Calculated properties

crystal & functional & remark & d(Ir–F) at the transition state for the bond being cleaved [Å] & length of the forming F-H bond in the transition state [Å] & magnitude of the imaginary vibrational wavenumber at the saddle point, slab kept rigid [cm^-1] & Bader charge on the adsorbate in the transition state (net) [e] & ZPVE correction to the forward barrier height [eV] \\
\hline
reaction IrF* + H* → Ir* + HF* on Ir(111) & rev-vdW-DF2 & the saddle is only one stage's, and another may be higher; DFT didn't follow the whole path & 2.13 & 1.26 & 1027 & -0.02 & -0.08 \\